{"formula": "YbGaAl", "sg": "P63mc", "xc": "r2SCAN", "atomic volume [Å3/atom]": 20}
{"formula": "ThNiAl", "sg": "P-62m", "xc": "PBEsol", "line resistivity at 8 nm linewidth and 300 K (square cross-section) [μΩ·cm]": 42.3}
{"formula": "Pb2OSe", "sg": "P21/m", "xc": "HSE06 with spin-orbit coupling", "E_inv (HSE06, negative for inverted bands) [eV]": 1.99, "bandgap calculated using HSE06 with SOC [eV]": 1.69, "HSE06 topological band gap [eV]": 0.00}
{"formula": "barium gallium hydride (BaGa2H2)", "sg": "P-3m1", "xc": "HSE06 with spin-orbit coupling", "bandgap calculated using HSE06 with SOC [eV]": 0.00, "E_inv (HSE06, negative for inverted bands) [eV]": 0.18, "HSE06 topological band gap [eV]": 0.00}
{"formula": "KICl2", "sg": "R-3m", "xc": "an independent-particle absorption spectrum (r2SCAN, shifted to HSE06's gap)", "independent-particle electronic dielectric constant": 3.62, "spread of the absorption onset energy E_onset between polarisations [eV]": 0.00, "calculated energy of the absorption threshold above the fundamental gap [eV]": 0.33}
{"formula": "Li2Hg3PbBi4", "sg": "Pmmm", "xc": "r2SCAN+rVV10", "atomic volume [Å3/atom]": 26}
{"formula": "CsNbO2F2", "sg": "P31m", "xc": "r2SCAN+rVV10", "pressure derivative of the average refractive index (dn/dP) [10⁻³ per GPa]": 21.83, "highest photoelastic stress coefficient [per TPa]": 24.3, "maximum acousto-optic figure of merit M2 for longitudinal waves [10⁻¹⁵ s³/kg]": 71.74, "Brillouin figure (n⁷p²/ρv)_max [10⁻⁹ m² s/kg]": 782.2}
{"formula": "Ti4InB4C", "sg": "R3m", "xc": "r2SCAN", "net magnetic moment μ [μB per atom]": 0.0}